DFT results

Ca$_2$Cu$_3$SbO$_6$ (space group #167) by Kwant, on bands from HSE06 with spin-orbit coupling (remark: or less) => peak forward tunnelling current -6 log₁₀ of A/cm²
chalcopyrite zinc silicon arsenide by Kwant, on bands from HSE06 with spin-orbit coupling => peak forward tunnelling current -4.1 log₁₀ of A/cm², tunnelling resistance at zero bias 2.4 log₁₀ of Ω cm², tunnelling current at a reverse bias of 0.3 V 0.13 log₁₀ of A/cm²
AlSiP (space group #160), plane: (1 0 1), donors: 5, acceptors: 5, bias: 2, permittivity: 27.4 by Kwant, on bands from HSE06 with spin-orbit coupling (remark: or less, for an indirect gap, without phonons, with a chosen permittivity of 27.4) => peak forward tunnelling current -6 log₁₀ of A/cm²
K$_2$SnO$_2$ (space group #2) by Kwant, on bands from HSE06 with spin-orbit coupling => peak forward tunnelling current -4.8 log₁₀ of A/cm², tunnelling resistance at zero bias 2.7 log₁₀ of Ω cm², tunnelling current at a reverse bias of 0.3 V -1.2 log₁₀ of A/cm²
stishovite (silicon dioxide) by Kwant, on bands from HSE06 with spin-orbit coupling (remark: or less) => peak forward tunnelling current -6 log₁₀ of A/cm², tunnelling current at a reverse bias of 0.3 V -6 log₁₀ of A/cm²